First-principles data

Calculations on an arsenic dopant on a silicon site adjacent to a germanium dopant on a silicon site in 4H-SiC (P6_3mc) (4H polytype, charge +1, on the Si site with 4 C at 1.88 to 1.89 Å and the Si site with 4 C at 1.89 to 1.90 Å, atom: Ge with 4 C at 1.95 to 1.98 Å, part of the defect) with PBEsol ΔSCF on r2SCAN geometries (remark: such values missed their lab check) yield a Ge 2p XPS chemical shift vs. Ge on the Si site (q = 0) of 0.43 eV.
With r2SCAN ΔSCF on HSE06 geometries, we obtain for a Ge atom (bonded to 4 Si at 2.39 to 2.42 Å; 3.8 Å from the defect's centre; 6.2 Å into the Si0.75Ge0.25 from the other interface) at a Ge vacancy (charge -1; spin moment 1 μB; 7.6 Å into the Si0.75Ge0.25 from the interface) in a stack of coherent Si0.75Ge0.25/Si(001) heterostructure with Si0.75Ge0.25 strained to the substrate (remark: atoms' shifts narrowly missed their lab check; one small model of the interface; the mean of any spin-split line) a Ge 2p BE shift vs. the same atom without the defect of -0.33 eV.
Calculations on indium on a lattice site adjacent to the vacancy in diamond-cubic Ge (Fd-3m) (at the measured lattice, charge -1, atom: Ge with 3 Ge at 2.46 to 2.49 Å and 1 In at 2.83 Å, 2.2 Å from the defect) with r2SCAN ΔSCF (remark: such values missed their lab check; the ground state's spin is unsure; one k-point can split like atoms by about 0.3 eV; less sure, as charge may have moved towards the hole) yield a Ge 2p XPS chemical shift relative to the defect-free host of -0.79 eV and a final-state contribution to the Ge 2p core-level shift relative to the perfect crystal of -0.09 eV.
With r2SCAN ΔSCF on HSE06 geometries, we obtain for a Ge atom (bonded to 4 Si at 2.39 to 2.40 Å; 3.8 Å from the defect's centre; 0.7 Å into the Si0.5Ge0.5 from the interface) at a Si vacancy (charge -1; spin moment 1 μB; 3.5 Å into the Si0.5Ge0.5 from the interface) in a stack of coherent Si0.5Ge0.5/Si(001) heterostructure with Si0.5Ge0.5 strained to the substrate (remark: atoms' shifts narrowly missed their lab check; one small model of the interface; the mean of any spin-split line) a Ge 2p XPS chemical shift relative to the average binding energy inside defect-free Si0.5Ge0.5 of -0.39 eV.
With HSE06 ΔSCF on r2SCAN geometries, we obtain for a vacancy of O next to a vacancy of O in alpha-quartz GeO2 (P3121) (charge +2, atom: Ge with 4 O at 1.72 to 1.92 Å, part of the defect) (remark: such values missed their lab check; an unsure alignment) a Ge 2p XPS chemical shift relative to the defect-free host of 1.55 eV.
With r2SCAN ΔSCF, we obtain for a germanium dopant on a lanthanum site adjacent to an oxygen vacancy in hexagonal La2O3 (charge +3, on the O site with 6 La at 2.73 Å and the O site with 4 La at 2.37 to 2.45 Å, atom: Ge with 4 O at 1.78 to 1.80 Å, part of the defect) (remark: such values missed their lab check) a Ge 2p XPS chemical shift vs. Ge on the La site (q = +1) of 0.11 eV, a Ge 2p initial-state CLS vs. Ge_La (q = +1) of 0.10 eV and a final-state component of the Ge 2p CLS (vs. Ge_La with q = +1) of 0.01 eV.
With r2SCAN ΔSCF on HSE06 geometries, we obtain for a Ge atom (bonded to 1 O at 1.76 Å and 3 Ge at 2.52 to 2.67 Å; 1.4 Å from the defect's centre; 1.4 Å into the Ge from the interface) at an O vacancy (charge 0; 0.9 Å into the Ge from the interface) in a stack of GeO2-on-germanium system with (001) substrate orientation (remark: atoms' shifts narrowly missed their lab check; one small model of the interface) a Ge 2p BE shift vs. the same atom without the defect of -0.33 eV.
Calculations on a Ge atom (bonded to 2 Si at 2.33 to 2.35 Å, 1 Ge at 2.42 Å and 1 Sb at 2.60 Å; bonded to the added Sb; 1.9 Å into the Si0.75Ge0.25 from the Si0.75Ge0.25/SiO2 interface at the channel's lower face) at a Si dangling bond (backed by two Ge and one Si) with Sb in place of the Si (charge 0; 0.2 Å into the Si0.75Ge0.25 from the Si0.75Ge0.25/SiO2 interface at the channel's lower face) in a stack of HfO2/SiO2 bilayer on (001)-oriented Si0.75Ge0.25 epitaxially strained to the Si lattice with r2SCAN ΔSCF on HSE06 geometries (remark: atoms' shifts narrowly missed their lab check; one small model of the interface; the alloy is an ordered stand-in) yield a Ge 2p BE shift vs. the same atom without the defect of 0.06 eV.
With PBEsol ΔSCF on r2SCAN geometries, we obtain for Ge on Al's site next to La on Al's site in α-Al2O3 (R-3c) (charge -1, atom: Ge with 6 O at 2.04 to 2.32 Å, part of the defect) (remark: such values missed their lab check) a Ge 2p XPS chemical shift vs. Ge on the Al site (q = +1) of -2.82 eV.